Calculated properties

Crystal  Case  Method  Remark  Result
a-HfO2 (6.7 OH/nm²)  reaction O-H* + Y(MeCp)3 → O-Y(MeCp)2* + MeCpH (Y(MeCp)3 = tris(methylcyclopentadienyl)yttrium), surface cell area 1.19 nm²  rev-vdW-DF2//r2SCAN+rVV10  r2SCAN+rVV10 missed its lab check on barriers; a lower path may exist; one patch of a glass that a learned potential made  transition-state energy (relative to the separated reactants) -0.82 eV
pristine W(110)  reaction Hf(NMe2)4 → Hf(NMe2)3* + NMe2* (Hf(NMe2)4 = tetrakis(dimethylamido)hafnium) at a full inhibitor layer of CF3C2H4SH (bound by CF3C2H4SH → C3H4SF3* + ½ H2; 6.1 per nm²), supercell area 1.48 nm², p_gas = 10 Pa  transition-state theory on rev-vdW-DF2//r2SCAN+rVV10  not checked against measurements; a surface atom is drawn up, over an unknown barrier; from a constrained structure, not a true saddle; the final products' energy is unknown; with estimated vibrations  log10 of the net rate per site in s⁻¹, ignoring competing reactions (150 °C) -118.1; log10 of the net rate per site in s⁻¹, ignoring competing reactions (250 °C) -96.9; log10 of the net rate per site in s⁻¹, ignoring competing reactions (350 °C) -82.4
methylated amorphous SiO2 (a model of SiOCH), with 2.8 Si-CH3 and 1.4 OH per nm²  dicarbonyl(cyclopentadienyl)cobalt adsorbed on a full inhibitor layer of acetic acid (bound by AcOH + OH* → C2H3O2* + H2O; 0.7 per nm²), 1.45 nm² cell  transition-state theory on r2SCAN+rVV10  not checked against measurements; one patch of a glass that a learned potential made; the slab may have a lower form; with estimated vibrations  Arrhenius activation energy of molecular desorption (250 °C) 0.61 eV; log10 of the prefactor of molecular desorption in s⁻¹ (250 °C) 17.2; log10 of the rate constant of molecular desorption in s⁻¹ (150 °C) 9.8; log10 of the rate constant of molecular desorption in s⁻¹ (250 °C) 11.3; log10 of the rate constant of molecular desorption in s⁻¹ (350 °C) 12.2
hydroxylated monoclinic ZrO2(-111), with 4.5 bridging OH per nm², carrying the product of Mo(C6H6)2 → Mo(C6H6)* + C6H6  H2 adsorbed, 1.33 nm² cell  transition-state theory on r2SCAN+rVV10  not checked against measurements; the precursor's own reaction is doubtful  Arrhenius activation energy of molecular desorption (250 °C) 0.02 eV; log10 of the prefactor of molecular desorption in s⁻¹ (250 °C) 13.1; log10 of the rate constant of molecular desorption in s⁻¹ (150 °C) 12.9; log10 of the rate constant of molecular desorption in s⁻¹ (250 °C) 13.0; log10 of the rate constant of molecular desorption in s⁻¹ (350 °C) 13.0; log10 of the rate constant of molecular desorption in s⁻¹ (450 °C) 13.0